First-principles data

We ran r2SCAN+rVV10 on polar orthorhombic (Pca21) ZrO2 with uncompensated vacancies on 1.56% of the O sites (clamped to the polar phase's (111) plane at +2% biaxial strain, in its own lowest orientation, Zr32O63 cell) and found that its effective CN of Zr is 6.5, its mean bond distance of Zr to its bonded neighbours is 2.153 Å, its effective CN of O is 3.4 and its mean bond distance of O to its bonded neighbours is 2.153 Å. When rock salt Al0.75Sc0.25N with Zn on 2.08% of the cation sites and Zr on 2.08% of the cation sites (stress-free, one quasi-random Al34Sc12ZrZnN48 cell) is calculated with r2SCAN+rVV10, the effective CN of Zr is 5.9, the mean bond distance of Zr to its bonded neighbours is 2.142 Å, the effective CN of N is 5.8 and the mean bond distance of N to its bonded neighbours is 2.085 Å.